Computed values

1. shorted metal-ferroelectric-metal structure of Pca2_1 Hf0.5Zr0.5O2(001) with W(110) as top and bottom electrodes, 8 cation planes, ordered alloy, bcc W strained to fit the film, single-domain abrupt model, P vs cubic fluorite, P↑ (bottom to top), one added O atom between cation planes 1 and 2 from the bottom, one per 79 Å², zero net charge, planes counted from the interface that P points away from: r2SCAN+rVV10 (remark: not checked against measurements) Bader charge averaged over the cations in cation plane 7 2.67 e, Bader charge averaged over the cations in cation plane 8 2.31 e
2. Si0.5Ge0.5(100)-(2×1), with one H on each dimer atom, F atom (bonded to Si of the surface) of reacted SF4 (split into F3S (on Ge) and F (on Si)), coverage 0.82 per nm²: r2SCAN ΔSCF on r2SCAN+rVV10 geometries (remark: not checked against measurements; one random arrangement of the alloy; other products may be lower) F 1s chemical shift referenced to gas-phase SF4, mean of 4 F bonded to S -3.67 eV, F 1s CLS, initial-state component, relative to F bonded to S in SF4(g), 4-atom mean -1.62 eV, CLS_FS of F 1s with respect to F bonded to S in gaseous SF4, a mean over 4 such atoms -2.05 eV
3. monoclinic hafnium(IV) oxide in No. 14, defect pair of niobium incorporated on the hafnium sublattice and barium incorporated on the hafnium sublattice, charge -1, atom: Ba with 8 O at 2.36 to 3.36 Å, part of the defect: HSE06 ΔSCF on r2SCAN geometries (remark: such values missed their lab check, which had only other elements) Ba 3d binding energy minus that of barium substituting for hafnium in charge state -2 0.34 eV
4. alpha-cristobalite SiO2 (101) surface carrying 4.9 × 10¹⁴ single silanols/cm², band of the umbrella of CH3 bonded to C (mixed with the wag of CH2 bonded to C and O; 2 modes per cell) at the reacting site after the step O-H* + SiMe3(OEt) → O-SiMe2(OEt)* + CH4, cell covering 1.6 square nanometres: PBEsol (remark: not checked against measurements; the product may have lower forms) out-of-plane IR intensity per cell 1.0 km/mol
5. indium gallium oxide (amorphous, 1 In per 1 Ga), Ga atom (bonded to 4 O at 1.83 to 1.88 Å) (the highest in coupling of 3 such), sample 8, generated by quenching, no defect introduced: LAK on r2SCAN geometries (remark: such values missed their lab check; a learned potential made the glass) ⁷¹Ga C_Q 30.9 MHz
6. α-aluminum(III) oxide, tungsten incorporated on the aluminum sublattice, spin magnetic moments of 0 and 1 μB in charge states -3 and -4, respectively: r2SCAN (remark: one charge is never the lowest (negative U); a lower electronic state was found; an unsure charge correction; one vibration describes it poorly; a lower state was found; such barriers missed their lab check, and real ones can be far lower) electron capture barrier Eb (classical, CCD, initial charge state q = -3) 1.50 eV
7. gallium zinc oxide (amorphous, 1 Ga per 1 Zn), Zn atom (bonded to 4 O; 3.59 Å from the defect) at an O vacancy holding one H (charge +1; as H on metal; the missing O was bonded to 2 Ga and 1 Zn; nearest metals Ga at 1.8 Å, Zn at 2.0 Å, Ga at 3.1 Å, Ga at 3.5 Å and Zn at 3.6 Å): r2SCAN (remark: such values missed their lab check; a learned potential made the glass) ⁶⁷Zn NQCC (C_Q) 22.4 MHz, quadrupolar asymmetry parameter ηQ 0.69
8. GaAlSb2 in No. 115, iridium incorporated on the gallium sublattice, alloy with an ordered atomic arrangement: r2SCAN+rVV10 (remark: the spin is unsure; a lower state may be missing) unpaired electron count at charge +1 1, on-site magnetic moment of Ir in the +1 charge state, integrated over the PAW sphere 0.36 μB